{"compound": "ScZn2S3F", "space_group": "P-6m2", "method": "optB88-vdW", "calculated E_gap [eV]": 1.6}
{"compound": "Pd2Ni2GeSi3", "space_group": "Pm", "system": "-1.2% biaxial strain in the (010) plane", "method": "r2SCAN meta-GGA", "near-Fermi-level density of states (DOS, window half-width ≈ 0.2 eV) [states/eV per atom]": 0.253}
{"compound": "Y4V3SnO14", "space_group": "R-3m", "method": "PBE+U", "volume [Å3/atom]": 12}
{"compound": "AlTaO4", "space_group": "P2/c", "method": "HSE06@PBE", "calculated direct band gap [eV]": 5.801}
{"compound": "rock-salt RbF", "method": "DFT (PBE)", "remark": "doubtful", "harmonic mean of the directional hole effective masses [m_0]": 3.263}
{"compound": "MgCuZn4O6", "space_group": "P3m1", "method": "DFT (PBE)", "a [Å]": 3.279, "c lattice constant [Å]": 15.81, "crystal density [g/cm^3]": 5.024, "mean nearest-neighbour distance [Å]": 1.990, "min. O–1NN distance [Å]": 1.978, "distance from oxygen to the furthest atom in its first coordination sphere [Å]": 2.040}
{"compound": "MgMn", "space_group": "Pm-3m", "method": "WC", "magnetic moment per atom [μB per atom]": 0.0}
{"compound": "La2MnAlO6", "space_group": "P4/mmm", "method": "DFT (PBE)", "remark": "doubtful", "magnetic moment per atom [μB per atom]": 0.4}
{"compound": "TiSSe", "space_group": "P3m1", "system": "on the lattice of ZrSSe", "method": "TPSS", "calculated direct band gap [eV]": 0.362}
{"compound": "Pb3Ge3WO12", "space_group": "R3", "system": "-1% isotropic strain within the (0001) plane", "method": "DFT (PBEsol)", "out-of-plane strain ε_⊥ for the (0001) orientation [%]": 0.812}
{"compound": "In2PAs", "space_group": "R3m", "system": "-1.2% isotropic strain within the (0001) plane", "method": "DFT (PBE)", "a [Å]": 4.242, "c lattice constant [Å]": 21.20, "crystal density [g/cm^3]": 5.060, "mean nearest-neighbour distance [Å]": 2.597, "min. In–1NN distance [Å]": 2.581, "distance from indium to the furthest atom in its first coordination sphere [Å]": 2.672}
{"compound": "δ-WN", "method": "PET-OMAD-S (machine-learned potential)", "elastic constant C44 [GPa]": 78.27}
{"compound": "kesterite Cu2ZnSnSe4", "system": "+1% isotropic strain within the (100) plane", "method": "SevenNet-0 (machine-learned potential)", "E(ε) − E(0) [meV/atom]": 0.679, "mean in-plane stress σ_∥ (positive = tensile) [GPa]": 0.453}
{"compound": "Li2MnSiO4", "space_group": "Fmm2", "system": "+0.5% biaxial strain in the (100) plane", "method": "MACE-MPA-0 (machine-learned potential)", "E(ε) − E(0) [meV/atom]": 0.222, "mean in-plane stress σ_∥ (positive = tensile) [GPa]": 0.662}
{"compound": "TaVN2", "space_group": "P3m1", "method": "DFT (PBEsol)", "near-Fermi-level density of states (DOS, window half-width ≈ 0.4 eV) [states/eV per atom]": 0.554}
{"compound": "In2Ga3AlN6", "space_group": "Pm", "system": "+0.75% isotropic strain within the (001) plane", "method": "DFT (PBE)", "E(ε) − E(0) [meV/atom]": 1.335, "mean in-plane stress σ_∥ (positive = tensile) [GPa]": 2.330}
{"compound": "TiNbCl6", "space_group": "Fm-3m", "method": "LAK", "calculated E_gap [eV]": 0.0}
{"compound": "K4SnS4", "space_group": "P-43m", "method": "GW (G0W0 from PBE)", "calculated E_gap [eV]": 3.4}
{"compound": "TaRe2S5Se", "system": "atomically thin sheet", "method": "DFT (PBE)", "a [Å]": 3.219, "unit cell dimension b [Å]": 17.00, "mean nearest-neighbour distance [Å]": 2.415, "geometric thickness (center to center of the outermost atoms) [Å]": 3.271, "min. Se–1NN distance [Å]": 2.538, "distance from selenium to the furthest atom in its first coordination sphere [Å]": 2.554}
{"compound": "Hg2Zn2S3Se", "space_group": "P3m1", "method": "HSEsol", "calculated E_gap [eV]": 0.6}
{"compound": "InAuB2C2", "space_group": "P-3m1", "method": "LDA (VWN)", "near-Fermi-level density of states (DOS, window half-width ≈ 0.2 eV) [states/eV per atom]": 0.244}
{"compound": "TiWCP", "space_group": "P-6m2", "system": "+1% strain along [0001], no Poisson relaxation", "method": "DFT (PBEsol)", "near-Fermi-level density of states (DOS, window half-width ≈ 0.2 eV) [states/eV per atom]": 0.415, "E(ε) − E(0) [meV/atom]": 1.515, "axial stress under uniaxial loading (tensile positive) [GPa]": 3.873}
{"compound": "Mn2STe", "space_group": "P-6m2", "system": "+1.2% shear strain between [11-20] and [0001]", "method": "DFT (PBE)", "magnetic moment per atom [μB per atom]": 0.0}
{"compound": "BeHgZn2Te4", "space_group": "Pm", "system": "+1.5% isotropic strain within the (001) plane", "method": "DFT (PBEsol)", "volume [Å3/atom]": 28}